Simulation summary

B2 AlOs, r2SCAN structure
functional: HSE06 + Boltzmann transport with a constant mean free path
remark: not checked against measurements
transverse orbital magnetoresistance Δρ/ρ (averaged over three axes, with field times mean free path at 100 T nm): 0.44 %
transverse orbital magnetoresistance Δρ/ρ (averaged over three axes, with field times mean free path at 1000 T nm): 13 %
longitudinal orbital magnetoresistance Δρ/ρ (averaged over three axes, with field times mean free path at 100 T nm): 0.10 %
longitudinal orbital magnetoresistance Δρ/ρ (averaged over three axes, with field times mean free path at 1000 T nm): 2.4 %

the reaction Co(iPr-amd)2* → Co(CH3CH(CH2)NC(CH3)NCH(CH3)CH3)(iPr-amd)* + H* on Al/Co-terminated CoAl(110), iPr-amd: N,N'-diisopropylacetamidinate
functional: harmonic transition-state theory on optB88-vdW//rev-vdW-DF2
remark: the same calculation in rev-vdW-DF2 missed its lab check on barriers; the program warned about an electronic state
log10 of the forward rate constant in s⁻¹ (200 °C): 2.6
log10 of the forward rate constant in s⁻¹ (300 °C): 3.9
log10 of the forward rate constant in s⁻¹ (400 °C): 4.8